We ran r2SCAN with HSE06 band edges on a vacancy on the Si sublattice in Mg3Al2Si3O12 garnet (defect formation energy minimized over growth conditions) (remark: further charges may be stable) and found that its formation energy (E_F = E_g/2) is 5.34 eV. When PdZr2Se6 (space group C2/m) is calculated with r2SCAN+rVV10, the calculated 1L band gap is 0.00 eV. When a vacancy on the F sublattice in potassium hexafluoroarsenate (KAsF6) (space group R-3m) (defect formation energy minimized over growth conditions) is calculated with r2SCAN with HSE06 band edges, the formation energy (E_F = E_g/2) is 1.14 eV. When the (11-1) surface of YMoO4 (space group C2/c) (terminated by a half-occupied layer of O, with Mo beneath) is calculated with r2SCAN+U, the sphere-integrated magnetisation of the outermost molybdenum atoms is 0.41 μB. When a vacancy on the O sublattice in La2YRhO6 (space group P21/c) (4e site (0.15, 0.04, 0.26)) is calculated with r2SCAN with HSE06 band edges (remark: further charges may be stable), the emission linewidth at 300 K for electron capture by the +1 charge state is 0.53 eV. We ran DFT-r2SCAN on the (10-11) surface of HoCo3Cu2 (space group P6/mmm) (ending in half a plane of Co over half a plane of Cu and HoCo2 and, on the other side, ending in half a plane of Cu over half a plane of Co and Cu) and found that its average surface energy of the two slab faces is 2.00 J/m2 and its mean tensile surface stress τ (in-plane average) is 0.9 N/m. We ran DFT-r2SCAN on the (010) surface of Ag3Sb (space group Pmm2) (terminated by a half-occupied layer of AgSb, with 2 Ag beneath) and found that its directionally averaged tensile surface stress is 1.9 N/m. We ran r2SCAN+rVV10 with HSE06 band edges on a vacancy on the S sublattice in Sr2SnS4 (space group Ama2) (Wyckoff position 4b at (0.25, 0.07, 0.81), most favourable chemical potential limit for the defect) (remark: further charges may be stable) and found that its formation energy (E_F = E_g/2) is 1.24 eV. When a small hole polaron in ordered AgAlTe1.5S0.5 (space group C2) is calculated with r2SCAN+rVV10 (remark: no self-trapped carrier was found), the energy gain of the trapped state over the delocalized state is 0.00 eV. When Cu on Zn's site next to Sn on Zn's site in wurtzite ZnO (space group P63mc) is calculated with DFT-HSE06 (remark: shallow levels aren't counted), the highest stable q is 2 e and the lowest stable net charge is 1 e. When the (100) surface of epsilon-Fe5Al8 (terminated by a half-occupied layer of Fe, with 2 Al beneath) is calculated with DFT-r2SCAN, the directionally averaged tensile surface stress is 1.8 N/m. When the (100) surface of Sr3CoRuO6 (space group C2/c) (O-terminated, with Sr beneath, from the bulk band edges) is calculated with r2SCAN+U, the E_vac − E_CBM is 3.34 eV. When Li on Zn's site in ZnInGeAs3 (space group Cm) is calculated with DFT-HSE06, the (0/-1) thermodynamic transition level above the valence band edge is 0.05 eV and the (0/-1) thermodynamic transition level below the conduction band edge is 0.26 eV. We ran r2SCAN with HSE06 band edges on a vacancy on the Ag sublattice in AgAlSeS (space group Cc) (remark: further charges may be stable) and found that its unpaired-electron count n_unp at a net charge of 0 is 1 and its unpaired-electron count n_unp at a net charge of -1 is 0.00. When O_i migration in zinc telluride (ZnTe) (zinc-blende, neutral) is calculated with DFT-r2SCAN (remark: this method missed its lab check), the energy barrier for migration in three dimensions is 0.88 eV. When the (20-1) surface of ordered CuAlSe0.5S1.5 (space group C2) (Cu-terminated, with S beneath, from the bulk band edges) is calculated with DFT-HSE06, the ionization potential is 6.06 eV.